[r2SCAN] Y₄Cd₃In in #166: formation energy from the elements = -0.46 eV/atom
[r2SCAN] Ag2ZnSnS4 in I-42m: formation energy from the elements = -0.48 eV/atom
[r2SCAN] Li5YO4 in P2/m: formation energy from the elements = -2.42 eV/atom
[PBEsol] Cr5B2P in I4/mcm: formation energy from the elements = -0.54 eV/atom
[r2SCAN+rVV10] Sr(OH)₂ in #62: formation energy from the elements = -2.01 eV/atom; vs measured: formation enthalpy = -959 kJ/mol (298 K)
[r2SCAN+rVV10] Cs₂Pb₂O₃ in #199: formation energy from the elements = -1.43 eV/atom
[r2SCAN+D4] C₂S₇Cl₆ in #2: formation energy from the elements = -0.10 eV/atom
[SCAN] MgTiN₂ in #166: formation energy from the elements = -1.60 eV/atom
[r2SCAN] Ca8As5Br in I-4: formation energy from the elements = -1.50 eV/atom
[PBEsol] SrLaAu₃ in #63: formation energy from the elements = -0.73 eV/atom
[r2SCAN+rVV10] CCl₂F₂ in #43: formation energy from the elements = -1.15 eV/atom
[r2SCAN] K₂GeOS₂ in #2: formation energy from the elements = -1.42 eV/atom